polar orthorhombic (Pca21) ZrO2 with Gd on 12.5% of the cation sites and compensating vacancies on 3.12% of the O sites ((001) film at +2% biaxial strain, one quasi-random Zr28Gd4O62 cell, single domain, axis 1 the long one and 3 along the polarization as counted from fluorite) was studied in r2SCAN (remark: not checked against measurements; a more distorted form of the stress-free polar phase is lower), where its d33,f along the film normal equals -5.45 pm/V.
Within r²SCAN+rVV10, Sr- and W-codoped o-ZrO2 (Pca2₁), Sr at 6.25% and W at 6.25% of the cation sublattice (at zero stress, single quasirandom Zr28Sr2W2O64 supercell without domain walls, tensor axes: 1 long axis, 3 along P (P = 0 in fluorite)) (remark: not checked against measurements) is found to have an effective piezoelectric coefficient d33,f of a clamped film along c of -6.38 pm/V.